Q: What does r2SCAN give for ScHf4Se8 (R-3m)?
A: The 450 nm reflectance is 35 %, the 550 nm reflectance is 30 %, the 633 nm reflectance is 21 % and the 650 nm reflectance is 19 %.

Task: estimate the r2SCAN result for cubic Mn23C6 (No. 225).
Answer: 450 nm reflectance 54 %, 550 nm reflectance 55 %, 633 nm reflectance 56 % and 650 nm reflectance 56 %

Q: What does r2SCAN give for orthorhombic GaInPd2Mg2 (No. 26)?
A: The 450 nm reflectance is 57 %, the 550 nm reflectance is 60 %, the 633 nm reflectance is 65 % and the 650 nm reflectance is 66 %.

Q: What does r2SCAN give for hexagonal In2Rh4LaCa (No. 187)?
A: The 450 nm reflectance is 53 %, the 550 nm reflectance is 56 %, the 633 nm reflectance is 58 % and the 650 nm reflectance is 57 %.

Q: What does r2SCAN give for Ni3Sn-type Al3Ce?
A: The 450 nm reflectance is 53 %, the 550 nm reflectance is 56 %, the 633 nm reflectance is 60 % and the 650 nm reflectance is 60 %.

Q: What does r2SCAN give for LaY3Pd4 (Pm)?
A: The 450 nm reflectance is 43 %, the 550 nm reflectance is 50 %, the 633 nm reflectance is 53 % and the 650 nm reflectance is 53 %.

Task: estimate the r2SCAN result for DyV6Sn6 (P6/mmm).
Answer: 450 nm reflectance 43 %, 550 nm reflectance 45 %, 633 nm reflectance 47 % and 650 nm reflectance 48 %

Task: estimate the r²SCAN+rVV10 result for tetragonal Bi2NiLa (No. 129).
Answer: 450 nm reflectance 40 %, 550 nm reflectance 52 %, 633 nm reflectance 48 % and 650 nm reflectance 47 %

Task: estimate the r2SCAN result for tetragonal Al5Rh2Hf (No. 139).
Answer: 450 nm reflectance 53 %, 550 nm reflectance 49 %, 633 nm reflectance 52 % and 650 nm reflectance 52 %

Task: estimate the r2SCAN result for tetragonal Sn2IrSrGe (No. 107).
Answer: 450 nm reflectance 53 %, 550 nm reflectance 50 %, 633 nm reflectance 56 % and 650 nm reflectance 56 %

Q: What does r2SCAN give for cubic HfSc6S8 (No. 225)?
A: The 450 nm reflectance is 5 %, the 550 nm reflectance is 42 %, the 633 nm reflectance is 64 % and the 650 nm reflectance is 67 %.

Q: What does r2SCAN give for tetragonal Ga4Pd3IrSr2 (No. 115)?
A: The 450 nm reflectance is 56 %, the 550 nm reflectance is 67 %, the 633 nm reflectance is 68 % and the 650 nm reflectance is 69 %.